Computed values

According to r2SCAN+rVV10, monoclinic MoNi2ZnP3 (molybdenum nickel zinc phosphide) in No. 6 has an energy relative to the most stable decomposition products of 64 meV per atom.
At the r²SCAN level, orthorhombic AlW3N5 (aluminum tungsten nitride) in No. 31 (remark: with spin-orbit coupling) shows an energy relative to the most stable decomposition products of 41 meV per atom.
According to r²SCAN, monoclinic Ti2TcO6 (titanium technetium oxide) in No. 10 has an energy relative to the most stable decomposition products of 15 meV per atom.
According to r²SCAN, hexagonal Hf2Ga2N (hafnium gallium nitride) in No. 194 has an energy relative to the most stable decomposition products of 144 meV per atom, a crystal binding energy relative to isolated atoms of 5.56 eV/atom and an electronic density of states at the Fermi level N(EF) of 0.47 per eV per atom.
At the r²SCAN level, triclinic InVO4 (indium vanadium oxide) in No. 2 shows an energy relative to the most stable decomposition products of 54 meV per atom.
According to r2SCAN+U, rhombohedral LuCr2Mo5O12 (lutetium chromium molybdenum oxide) in No. 146 has an energy relative to the most stable decomposition products of 44 meV per atom.
According to r2SCAN+U, orthorhombic NiFe2O4 (nickel iron oxide) in No. 24 has an energy relative to the most stable decomposition products of 20 meV per atom.
According to r²SCAN, triclinic Ga2NbO5 (gallium niobium oxide) in No. 1 has an energy relative to the most stable decomposition products of 24 meV per atom.
According to r²SCAN, monoclinic Mg-Ti-Nb compound MgTiNb2 in No. 6 has an energy relative to the most stable decomposition products of 22 meV per atom and an electronic density of states at the Fermi level N(EF) of 1.02 per eV per atom.
At the r2SCAN+rVV10 level, LiZrON in Pmmn shows an energy relative to the most stable decomposition products of 21 meV per atom.
At the r²SCAN level, orthorhombic ZnAl2SiO6 in No. 63 shows an energy relative to the most stable decomposition products of 42 meV per atom and a crystal binding energy relative to isolated atoms of 5.93 eV/atom.
According to r²SCAN, LaAlO3 in P21/m has an energy relative to the most stable decomposition products of 102 meV per atom.
At the r²SCAN level, tetragonal Fe-Co-Ir compound FeCoIr2 in No. 99 shows an energy relative to the most stable decomposition products of 86 meV per atom and an electronic density of states at the Fermi level N(EF) of 0.68 per eV per atom.
At the r2SCAN+D4 level, triclinic Bi2ZnTiO6 (bismuth zinc titanium oxide) in No. 1 shows an energy relative to the most stable decomposition products of 100 meV per atom.
At the r²SCAN level, monoclinic SrCeBiAuO6 in No. 6 (remark: with spin-orbit coupling) shows an energy relative to the most stable decomposition products of 83 meV per atom.
At the r2SCAN+rVV10 level, Y2ZnNiSe5 in Cm shows an energy relative to the most stable decomposition products of 61 meV per atom and an electronic density of states at the Fermi level N(EF) of 0.04 per eV per atom.